DFT results

Crystal; Symmetry; System; Theory; Remark; Result
VNi5; Cmmm; -; MEAM (force field); doubtful: it relaxed to a cell whose proportions differ from the given one's by over 8%; incompressibility 196 GPa
La4SrSe5; I4/mmm; (1 0 0) slab, 8.5 Å slab; vdW-DF3-opt1; doubtful: it includes the strain energy of another functional's geometry; γ_surf 1.05 J m⁻²
Ag2SiTe3; P21/c; -; GGA-PBEsol; -; smallest interatomic separation 2.487 Å
BiKSTe; R3m; -; r2SCAN+D3(BJ)+SOC; -; conduction-band effective mass 0.21 m_0
Sn2HfS4Se2; C2/m; atomically thin sheet, 1L; r2SCAN+rVV10; doubtful: it includes the strain energy of another functional's geometry; E_form -0.83 eV atom⁻¹
SnIn3Sc12; P4/mmm; lead-for-indium substitution (Pb_In) (site 1 of 2), 1 in every 6 substituted; r²SCAN; doubtful: the average over energy may be far from the value at the Fermi level itself, and can even change the other way; mean density of states in a window of roughly ±0.4 eV centred on EF 1.488 states/eV per atom
PdSmKO3; C2/m; (1 0 0) slab, 6.3 Å slab; HSE; -; ionisation energy 4.00 eV
Ge6SSe3Te2; P3m1; neutral germanium vacancy defect (Vac_Ge) (site 6 of 6), 36-atom simulation cell, with respect to the elemental phases; r²SCAN; -; ΔEf 0.26 eV
Pd2Se3; -; neutral Pd-on-Se antisite (3-fold site) in a sheet, 20-atom cell, Pd-rich; GGA-PBEsol; -; ΔEf 1.46 eV
AgAuPd; C2; -; GGA-PBEsol; -; θD from the mean sound velocity 242.1 K
Ga2S2Te; -; arsenic-for-tellurium substitution (As_Te) in a sheet, 1 in every 12 substituted; r²SCAN; -; ΔE_sub 0.49 eV
Ni3Co2V4; Fmm2; -; N12; doubtful: it includes the strain energy of another functional's geometry; alloy formation enthalpy from the I4/mmm parent compounds V4Co5 and V4Ni5 22.37 meV per atom
Re6V3Ta2Si; Amm2; -; N12; -; cell volume per atom 14.3 Å^3/atom
TiNbSb; P4/nmm; (100) surface, 8.8 Å film; r2SCAN+SOC; -; γ_surf 1.79 J m⁻²
ScIn3Al3N7; Cm; -; HSE; -; calculated electronic band gap 2.32 eV
ZrTe; -; Br substituting for Te in a sheet, 1 in 18; GGA-PBEsol; doubtful; ΔE_sub 0.42 eV